Simulation summary

pair of neutral Se and Kr atoms in vacuum, lowest electronic state found, the interaction energy over the bare nuclei's repulsion by scalar-relativistic r²SCAN (remark: not checked against measurements) => screening function Φ(R = 0.3 Å) 0.134, screening function Φ(R = 0.35 Å) 0.106, screening function Φ(R = 0.4 Å) 0.0843, screening function Φ(R = 0.45 Å) 0.0676, screening function Φ(R = 0.5 Å) 0.0553, screening function Φ(R = 0.6 Å) 0.0374
pair of neutral Ca and Nb atoms in vacuum, lowest electronic state found, the interaction energy over the bare nuclei's repulsion by scalar-relativistic r²SCAN (remark: not checked against measurements) => screening function Φ(R = 0.6 Å) 0.0428, screening function Φ(R = 0.7 Å) 0.0304, screening function Φ(R = 0.8 Å) 0.0214, screening function Φ(R = 0.9 Å) 0.0149, screening function Φ(R = 1 Å) 0.0105, screening function Φ(R = 1.1 Å) 0.00754
pair of neutral Rh and Sb atoms in vacuum, lowest electronic state found, the interaction energy over the bare nuclei's repulsion by scalar-relativistic r²SCAN (remark: not checked against measurements) => screening function Φ(R = 0.8 Å) 0.0154, screening function Φ(R = 0.9 Å) 0.0109, screening function Φ(R = 1 Å) 0.00779, screening function Φ(R = 1.1 Å) 0.00558, screening function Φ(R = 1.2 Å) 0.00393, screening function Φ(R = 1.3 Å) 0.00272
pair of neutral Ag and In atoms in vacuum, lowest electronic state found, the interaction energy over the bare nuclei's repulsion by scalar-relativistic r²SCAN (remark: not checked against measurements) => screening function Φ(R = 0.8 Å) 0.0154, screening function Φ(R = 0.9 Å) 0.0109, screening function Φ(R = 1 Å) 0.00784, screening function Φ(R = 1.1 Å) 0.00564, screening function Φ(R = 1.2 Å) 0.00404, screening function Φ(R = 1.3 Å) 0.00285
an isolated pair of neutral Cu and Br atoms, lowest electronic state found, the interaction energy over the bare nuclei's repulsion by scalar-relativistic r²SCAN (remark: not checked against measurements) => screening function Φ(R = 0.6 Å) 0.0369, screening function Φ(R = 0.7 Å) 0.0251, screening function Φ(R = 0.8 Å) 0.0161, screening function Φ(R = 0.9 Å) 0.0104, screening function Φ(R = 1 Å) 0.00683, screening function Φ(R = 1.1 Å) 0.00454
pair of neutral Si and Rh atoms in vacuum, lowest electronic state found, the interaction energy over the bare nuclei's repulsion by scalar-relativistic r²SCAN (remark: not checked against measurements) => screening function Φ(R = 0.2 Å) 0.249, screening function Φ(R = 0.25 Å) 0.191, screening function Φ(R = 0.3 Å) 0.151, screening function Φ(R = 0.35 Å) 0.122, screening function Φ(R = 0.4 Å) 0.0995, screening function Φ(R = 0.45 Å) 0.0800
pair of neutral Co and Ni atoms in vacuum, lowest electronic state found, the interaction energy over the bare nuclei's repulsion by scalar-relativistic r²SCAN (remark: not checked against measurements) => screening function Φ(R = 0.25 Å) 0.185, screening function Φ(R = 0.3 Å) 0.144, screening function Φ(R = 0.35 Å) 0.114, screening function Φ(R = 0.4 Å) 0.0909, screening function Φ(R = 0.45 Å) 0.0699, screening function Φ(R = 0.5 Å) 0.0540
pair of neutral Ar and Bi atoms in vacuum, lowest electronic state found, the interaction energy over the bare nuclei's repulsion by scalar-relativistic r²SCAN (remark: not checked against measurements) => screening function Φ(R = 0.3 Å) 0.121, screening function Φ(R = 0.35 Å) 0.0952, screening function Φ(R = 0.4 Å) 0.0756, screening function Φ(R = 0.45 Å) 0.0606, screening function Φ(R = 0.5 Å) 0.0493, screening function Φ(R = 0.6 Å) 0.0341
pair of neutral S and Re atoms in vacuum, lowest electronic state found, the interaction energy over the bare nuclei's repulsion by scalar-relativistic r²SCAN (remark: not checked against measurements) => screening function Φ(R = 0.25 Å) 0.160, screening function Φ(R = 0.3 Å) 0.122, screening function Φ(R = 0.35 Å) 0.0954, screening function Φ(R = 0.4 Å) 0.0756, screening function Φ(R = 0.45 Å) 0.0600, screening function Φ(R = 0.5 Å) 0.0479
pair of neutral O and Cd atoms in vacuum, lowest electronic state found, the interaction energy over the bare nuclei's repulsion by scalar-relativistic r²SCAN (remark: not checked against measurements) => screening function Φ(R = 0.2 Å) 0.263, screening function Φ(R = 0.25 Å) 0.203, screening function Φ(R = 0.3 Å) 0.159, screening function Φ(R = 0.35 Å) 0.128, screening function Φ(R = 0.4 Å) 0.105, screening function Φ(R = 0.45 Å) 0.0862
pair of neutral Mg and In atoms in vacuum, lowest electronic state found, the interaction energy over the bare nuclei's repulsion by scalar-relativistic r²SCAN (remark: not checked against measurements) => screening function Φ(R = 0.5 Å) 0.0665, screening function Φ(R = 0.6 Å) 0.0457, screening function Φ(R = 0.7 Å) 0.0328, screening function Φ(R = 0.8 Å) 0.0243, screening function Φ(R = 0.9 Å) 0.0174, screening function Φ(R = 1 Å) 0.0122
pair of neutral O and Mg atoms in vacuum, lowest electronic state found, the interaction energy over the bare nuclei's repulsion by scalar-relativistic r²SCAN (remark: not checked against measurements) => screening function Φ(R = 0.3 Å) 0.222, screening function Φ(R = 0.35 Å) 0.178, screening function Φ(R = 0.4 Å) 0.143, screening function Φ(R = 0.45 Å) 0.115, screening function Φ(R = 0.5 Å) 0.0936, screening function Φ(R = 0.6 Å) 0.0632